First-principles data

LDA run on Ge2BiSb3Te8 (Cm) (remark: doubtful: the gap is so narrow that the bands may be inverted) finished: directional harmonic mean hole mass ⟨1/mh*⟩⁻¹ = 0.212 m_e
HSE06 run on AlGe2Sb (I-42d) finished: directional harmonic mean hole mass ⟨1/mh*⟩⁻¹ = 0.104 m_e
HSE06+D3 run on Hf2ZrS3Se3 (P31m), two-dimensional (2D) nanosheet, 2 monolayers finished: directional harmonic mean hole mass ⟨1/mh*⟩⁻¹ = 0.222 m_e
PBEsol run on NaLiSeO4 (I-4) (remark: doubtful) finished: directional harmonic mean hole mass ⟨1/mh*⟩⁻¹ = 8.042 m_e
r2SCAN+D3(BJ) run on Hf2SnS5Se (Cm) (remark: doubtful) finished: directional harmonic mean hole mass ⟨1/mh*⟩⁻¹ = 0.722 m_e
PBEsol run on Al6N5As (P31m) (remark: doubtful) finished: directional harmonic mean hole mass ⟨1/mh*⟩⁻¹ = 1.605 m_e
SCAN+rVV10 run on TeSe2 (C2), two-dimensional (2D) nanosheet, 3 monolayers finished: directional harmonic mean hole mass ⟨1/mh*⟩⁻¹ = 0.299 m_e
r2SCAN run on Mg2Pb3Se3Te2 (Imm2) (remark: doubtful) finished: directional harmonic mean hole mass ⟨1/mh*⟩⁻¹ = 0.452 m_e
WC run on CdBe2HgTe4 (I-4) finished: directional harmonic mean hole mass ⟨1/mh*⟩⁻¹ = 0.280 m_e
PBEsol run on Sb2GeO5 (Cmc21) finished: directional harmonic mean hole mass ⟨1/mh*⟩⁻¹ = 2.366 m_e
r2SCAN run on MgNiO3 (R-3) (remark: doubtful) finished: directional harmonic mean hole mass ⟨1/mh*⟩⁻¹ = 5.949 m_e
r2SCAN run on Tl2Cu2HfSe4 (C2/m) (remark: doubtful) finished: directional harmonic mean hole mass ⟨1/mh*⟩⁻¹ = 0.738 m_e
AK13 run on Ca2MgAsBi (Cmc21) finished: directional harmonic mean hole mass ⟨1/mh*⟩⁻¹ = 0.536 m_e
TM run on In2TaNbO8 (P2) (remark: doubtful) finished: directional harmonic mean hole mass ⟨1/mh*⟩⁻¹ = 2.004 m_e
BEEF-vdW run on CdZn4SeTe4 (Imm2) finished: directional harmonic mean hole mass ⟨1/mh*⟩⁻¹ = 0.196 m_e
MS1 run on InAl4AsSb4 (R3m) finished: directional harmonic mean hole mass ⟨1/mh*⟩⁻¹ = 0.179 m_e
rVV10 run on InAlSe3 (R3m), two-dimensional (2D) nanosheet, 1L finished: directional harmonic mean hole mass ⟨1/mh*⟩⁻¹ = 0.501 m_e
r2SCAN run on MgPb7Se8 (C2/m) finished: directional harmonic mean hole mass ⟨1/mh*⟩⁻¹ = 0.247 m_e
HSE06 run on SrSiAs2O8 (C2/m) (remark: doubtful) finished: directional harmonic mean hole mass ⟨1/mh*⟩⁻¹ = 1.907 m_e
r2SCAN run on Be2ZnCd2SSe4 (Cm) finished: directional harmonic mean hole mass ⟨1/mh*⟩⁻¹ = 0.737 m_e, ΔH_mix relative to Be2Cd3SSe4 (Imm2) and Be2Zn3SSe4 (Imm2) = 6.289 meV/atom
rev-vdW-DF2 run on Mg2Ac2Ge2IBr (P2/m) finished: directional harmonic mean hole mass ⟨1/mh*⟩⁻¹ = 0.554 m_e, ΔH_mix relative to MgAcGeBr (R-3m) and MgAcGeI (R-3m) = 1.828 meV/atom
TASK run on CsKTl2Se4 (I422) finished: directional harmonic mean hole mass ⟨1/mh*⟩⁻¹ = 0.884 m_e
r2SCAN+D3(BJ) run on MgBe7C4 (P-43m) finished: directional harmonic mean hole mass ⟨1/mh*⟩⁻¹ = 0.342 m_e, ΔH_mix relative to Mg2C (Fm-3m) and Be2C (Fm-3m) = 169.8 meV/atom
r2SCAN run on Zn3S2Te (Imm2) (remark: doubtful) finished: directional harmonic mean hole mass ⟨1/mh*⟩⁻¹ = 0.510 m_e